First-principles data

tetragonal Sc3Co2Ga (P4/mmm, #123), [001] axis strained uniaxially by -1.2%; DFT-HSE06; theoretical band gap 0.0 eV
Pt3Au2 (P-3m1); DFT-HSE06; theoretical band gap 0.0 eV
β-ZrSi, (010) in-plane biaxial strain of +2%; HISS; theoretical band gap 0.0 eV [experiment: unstrained ZrSi (phase not stated): band gap = 0 eV (metallic, no gap)]
tetragonal SrMgHfPt2 (I-4m2, #119); HSE12s; theoretical band gap 0.0 eV